the Li-Nd compound LiNd in Pm-3m was studied in r2SCAN, where its density equals 4.42 g/cm³ and its states at Fermi level equals 1.066 per eV per atom.